DFT results

We ran G0W0 from r2SCAN + r2SCAN relaxation energies on a Ga-on-Zr substitution in ZrHfO4 (P-1, triclinic) (ordered phase of the alloy) (remark: a charge may not be stable; the carriers may be the host's own; the host's gap may be too narrow; a doubtful quasiparticle; not converged with the cell's size; not checked against measurements) and found that its triple acceptor level (3-/2-) above Ev is 5.60 eV.

When C on Si's site next to Pt on Si's site in diamond cubic Si (Fd-3m) (charge -1, spin 1/2, about Cs symmetry, nucleus: C with 3 Si at 1.93 Å and 1 Pt at 2.19 Å, part of the defect, 2.19 Å from the atom with the most spin) is calculated with PBEsol on HSE06 geometries, the A_iso(¹³C) is -2.62 MHz, the anisotropic ¹³C HFC A_aniso (A∥ = A_iso + 2A_aniso) is 1.40 MHz and the net unpaired spin inside the atomic Voronoi polyhedron is 0.018 electrons.

When a surface F atom (bonded to Al; 0.1 Å below the adsorbate-free surface's top heavy atom) beside intact adsorbed TiCl4 on amorphous Al2O3 with 7.2 F atoms/nm² (0.90 nm⁻² coverage) is calculated with r2SCAN ΔSCF on r2SCAN+rVV10 geometries (remark: its lab check passed, but had no case like this; one small patch, and a learned potential made the glass; the surface is metastable, as it has a lower form; partly dissociated, with a bond stretched by over 18%; a bond of the surface opens), the EB(F 1s) (adsorbate-free surface E_vac = 0, calibrated to one experimental line) is 691.56 eV.

When cyclo-CH2CH2CH2CH2CH2CH2CHCH_ads at the Rh(211) surface is calculated with rev-vdW-DF2, the zero-point energy change on adsorption (ΔZPE) is -0.02 eV, the q_ads (Bader) is -0.02 e, the ΔΦ (after minus before adsorption) at one adsorbate per 1.07 nm² is -0.86 eV and the highest-frequency harmonic mode of the adsorbate is 3002 1/cm.

We ran PBE0-D3(BJ) on r2SCAN+rVV10 geometries on one H2O molecule in glassy Al2SiO5 (remark: not checked against measurements; a learned potential made the glass; for the intact gas, which may also react with the glass) and found that its solution energy E_sol at the lowest-energy site (gas-phase reference, negative = bound, median over 5 simulation cells) is -1.14 eV.

When the removal of one surface atom as SiF4(g) on initially bare, fully dehydroxylated (siloxane-bridged) α-quartz SiO2(0001) after loss of 3.5 O/nm² and uptake of 2 F per O lost (simulation cell with a 1.44 nm² cross-section parallel to the surface) is calculated with rev-vdW-DF2//r2SCAN+rVV10 (remark: not checked against measurements; a rebuilt layer, which a real surface needn't reach; an upper bound), the lowest-energy removal cost among the sites examined, any ligands taken off the surface is 6.90 eV.

We ran DD-r2SCAN + one-dimensional multiphonon theory with HSE06 coupling on a Pt interstitial in 4H-SiC (μ_tot(q = +1) = 1 μB, μ_tot(q = 0) = 0 μB) (remark: from an extrapolated curve; depends on where the coupling is taken; such values missed their lab check badly, and real capture can be far faster) and found that its σp (direct multiphonon, 300 K, q = 0) is 1.6e-17 cm².

We ran DFT-HSE06 on wurtzite Zn0.67Mg0.33O with Li on 4.17% of the cation sites and compensating vacancies on 2.08% of the O sites (stress-free, one quasi-random Zn30Mg16Li2O47 cell) (remark: not checked against measurements) and found that its static relative permittivity εr normal to c at constant strain is 6.87 and its ε∥(0) for E ∥ c at fixed strain is 8.08.

When the homogeneous gas-phase silylation step BBr3 + SiH4 → BBr2SiH3 + HBr is calculated with ωB97X-D3(BJ), the newly formed B–Si bond distance in product 1 is 2.01 angstrom, the Mayer bond index for the B-Si bond formed in the first product is 0.97, the B Hirshfeld charge (first product) is 0.03 e, the length of the newly formed H–Br bond in the second product is 1.42 angstrom and the Mayer's bond order for the new hydrogen-bromine bond in the second-listed product is 0.99.

We ran LAK on r2SCAN geometries on a Zn atom (bonded to 4 O at 1.89 to 2.01 Å) in amorphous In-Ga-Zn oxide (In:Ga:Zn = 1:1:2) (defect-free, quenched sample 6) (remark: such values missed their lab check; a learned potential made the glass) and found that its ⁶⁷Zn NQCC (C_Q) is -20.9 MHz.

We ran DFT-r2SCAN on a freestanding 0.4-nm-thick (100)-oriented thin film of Al (Fm-3m, cubic) (2 ML thick) (remark: not checked against measurements) and found that its formation energy per atom relative to the parent bulk crystal at 0 K is 0.566 eV/atom and its excess energy normalized by the nominal surface area at 0 K is 1.14 J/m².

When the aqueous cleavage of the Si-C bond of SiF3-CH2SiH3 (a cluster model of SiC or SiCO) by OH⁻ (3 further explicit waters, etchant at 1 mol/L, associative path) is calculated with LC-ωPBE-D3(BJ)/SMD//B3LYP-D4 (remark: this method missed its lab check), the overall free-energy barrier ΔG‡ (25 °C, largest climb from the reactants or any earlier minimum) is 139.6 kJ/mol and the base-10 logarithm of the per-bond Eyring rate in s⁻¹ at 25 °C and an etchant concentration of 1 mol L⁻¹ is -11.7.

When the aqueous conversion of [Mn(C2H3N3)(H2O)5]²⁺ (octahedral, sextet, ligand bound by 1 ring N, protonated at ring N) to [Mn(C2H3N3)(H2O)4]²⁺ (trigonal bipyramidal, sextet, ligand bound by 1 ring N, protonated at ring N) (balanced by liquid water; ligand, in any protonation state: 1,2,4-triazole) is calculated with r2SCAN-D4/SMD//B3LYP-D4 with no outer waters (remark: not checked against measurements), the standard-state Gibbs free energy change (25 °C) is 17.1 kJ/mol.

When CH3C(N)NH2 adsorbed on Al/Co-terminated CoAl(110) is calculated with rev-vdW-DF2, the d_min(C–Co), adsorbate C to surface Co is 2.04 angstrom, the d_min(N–Al), adsorbate N to surface Al is 1.88 angstrom, the d_min(N–Co), adsorbate N to surface Co is 1.91 angstrom, the maximum C-H bond length within the adsorbate is 1.11 angstrom, the C–C bond length in the adsorbate is 1.51 angstrom and the maximum C-N bond length within the adsorbate is 1.48 angstrom.

When aqueous [Bi(NH2OH)(H2O)7]³⁺ (dodecahedral, singlet, ligand bound by 1 O on N, protonated at amine N; ligand, in any protonation state: hydroxylamine) is calculated with ωB97M-V/SMD//B3LYP-D4 with 12 explicit outer waters, the net IAO charge on the outer-sphere waters is 0.68 e.

We ran r2SCAN+rVV10 on AlN(10-10) (initially clean) + 6.5 HCl(ads) per nm² (simulation cell with a 0.93 nm² cross-section parallel to the surface) and found that its vacuum level shift relative to the unmodified surface, referenced to the electrostatic potential deep in the slab is 2.22 eV.

We ran r2SCAN+rVV10 on a free-standing (001) film of 16 cation layers cut from rutile (P42/mnm) TiO2 (bare) (remark: not checked against measurements) and found that its ECoN in cation layer 1 from the surface (mean of both sides) is 3.9, its ECoN in cation layer 2 from the surface (mean of both sides) is 4.9, its ECoN in cation layer 3 from the surface (mean of both sides) is 5.3, its ECoN in cation layer 4 from the surface (mean of both sides) is 5.5, its ECoN in cation layer 5 from the surface (mean of both sides) is 5.7 and its ECoN in cation layer 6 from the surface (mean of both sides) is 5.7.

We ran RPBE//rev-vdW-DF2 on the reaction SiH3CH3* → SiH2CH3* + H* on Ni/Si-terminated NiSi(111) (remark: the reactant is unbound in this method, so this means little) and found that its activation barrier relative to the adsorbed reactant is 0.33 eV.

When a surface Ru atom (bonded to O and 9 Ru, and to N of the adsorbate; 1.1 Å below the adsorbate-free surface's top heavy atom; one of 2 alike) beside reacted NF3 (split into FN (on Ru) and 2 × F (on Ru)) on Ru(0001)-(2×2) with 0.25 ML of O in hcp sites (0.99 nm⁻² coverage) is calculated with r2SCAN+rVV10 (remark: other products may be lower), the length of the Ru–O bond is 2.03 angstrom, the smallest bonded Ru–Ru distance is 2.60 angstrom, the longest Ru-Ru bond distance is 2.84 angstrom and the length of the Ru-N bond to the adsorbed species is 1.98 angstrom.

We ran transition-state theory with Eckart tunneling on r2SCAN-D4//ωB97X-D3(BJ) on the gas-phase reaction MoOF4 + Si(OCH3)(OSiH3)3 → MoO(OSi(OSiH3)3)F3 + CH3F (second reactant: a molecular model of a methoxy group; surface modeled: silica) (remark: not checked against measurements) and found that its common logarithm of the high-pressure limiting rate coefficient in cm³ molecule⁻¹ s⁻¹ at 100 °C is -41.0, its common logarithm of the high-pressure limiting rate coefficient in cm³ molecule⁻¹ s⁻¹ at 200 °C is -35.7, its common logarithm of the high-pressure limiting rate coefficient in cm³ molecule⁻¹ s⁻¹ at 300 °C is -32.2 and its common logarithm of the high-pressure limiting rate coefficient in cm³ molecule⁻¹ s⁻¹ at 400 °C is -29.7.

When H atom transfer from adsorbed CH3NHC to the Si-terminated CoSi2(111) surface, leaving CH2NHC* is calculated with harmonic transition-state theory on RPBE//rev-vdW-DF2, the log10 of the forward rate constant in s⁻¹ at 200 °C is -5.3, the log10 of the forward rate constant in s⁻¹ at 300 °C is -2.3, the log10 of the forward rate constant in s⁻¹ at 400 °C is -0.2 and the log10 of the backward rate constant in site⁻¹ s⁻¹ at 300 °C and unit coverages is 0.4.

We ran a collision-limit estimate on PBE0-D3(BJ) on the gas-phase reaction TaCl(OH)4 → TaCl(OH)3 + OH (remark: not checked against measurements) and found that its log10 k∞ (s⁻¹), upper bound, 200 °C is -30.5, its log10 k∞ (s⁻¹), upper bound, 300 °C is -21.8 and its log10 k∞ (s⁻¹), upper bound, 400 °C is -15.7.

When an m-HfO2 (001) slab in vacuum (P21/c, 6 cation layers) (NH3 coverage of 2 per 26 Å² on each side) is calculated with LDA on r2SCAN+rVV10 geometries (remark: not checked against measurements; sensitive to the arrangement of H), the absolute electrostatic potential energy difference between the vacuum regions on either side of the slab is 0.00 eV.

When Al_Ni-V_Ni pair in Al3Ni2 (P-3m1, trigonal) is calculated with DFT-r2SCAN (remark: this method missed its lab check on diffusion in compounds), the effective formation energy at 300 °C and exact stoichiometry is 1.22 eV.

When substitutional N at the O site in a-InGaZnO with In:Ga:Zn = 3:1:1 (O site originally coordinated by three Zn (1.96, 2.06, 2.14 Å) and one In (2.08 Å)) is calculated with DFT-HSE06 (remark: a learned potential made the glass; not checked against measurements, and a related check on crystals missed; one site in one model), the energy change on filling the oxygen vacancy from ½N2 (charge 0 before and -1 after, Fermi level at the conduction band edge, negative if favourable) is 1.31 eV and the energy change on filling the oxygen vacancy from ½N2 (charge +2 before and -1 after, Fermi level at the conduction band edge, negative if favourable) is 1.40 eV.

We ran r2SCAN-D4//ωB97X-D3(BJ) on the gas-phase dissociation RuH2Cl2 → RuH2Cl + Cl (remark: not checked against measurements; a species has a lower, rearranged form) and found that its D_0 is 4.06 eV.

We ran transition-state theory on rev-vdW-DF2//r2SCAN+rVV10 on MoCl5 adsorbed on a full inhibitor layer of 1,2,4-triazole (bound by triazole → C2H3N3*; 2.6 per nm²) on clean (110) facet of Mo (1.54 nm² supercell, gas pressure 10 Pa) (remark: not checked against measurements; with estimated vibrations) and found that its log10 of the fractional coverage of physisorbed or chemisorbed intact molecules in equilibrium with the gas at 400 °C, not counting reactions is -0.1.

When the gas-phase ligand-exchange reaction HfI4 + Al(CH3)3 → Hf(CH3)I3 + Al(CH3)2I is calculated with PBE0-D3(BJ)//ωB97X-D3(BJ) (remark: not checked against measurements), the ΔH of reaction at 298 K is 12.9 kJ/mol.

When the 8-formula-unit anatase TiO2 cell containing 1 substitutional Mg_Ti and 2 interstitial H_i (most stable configuration found, fully relaxed cell, P1 symmetry, ideal anatase axes with a ≤ b) is calculated with DFT (LDA) (remark: the same calculation in PBEsol on the r2SCAN+rVV10 structure missed its lab check), the electronic contribution to the permittivity along a is 6.34, the b-axis optical permittivity is 6.33 and the ε∞ along c is 5.45.

We ran CCSD(T)//ωB97X-D3(BJ) on dissociative electron attachment to gas-phase ZnHCl yielding ZnCl⁻ + H (remark: not checked against measurements) and found that its thermochemical threshold at 0 K is 1.28 eV.

When an isolated pair of neutral Tc and Ru atoms (lowest electronic state found, the interaction energy over the bare nuclei's repulsion) is calculated with scalar-relativistic r2SCAN (remark: not checked against measurements; r2SCAN's free Tc atom has a configuration that isn't the lowest in CCSD(T)), the screening function φ(1 Å) is 0.00665, the screening function φ(1.1 Å) is 0.00431, the screening function φ(1.2 Å) is 0.00274, the screening function φ(1.3 Å) is 0.00167, the screening function φ(1.4 Å) is 0.000954 and the screening function φ(1.5 Å) is 0.000475.

We ran DFT-HSE06 on an As-on-In antisite in CuAu-I ordered GaInAs2 (μ_tot(q = +2) = 0 μB, μ_tot(q = +1) = 1 μB) and found that its double donor level (+/2+) above Ev is 0.39 eV and its double donor level (+/2+) below Ec is 0.24 eV.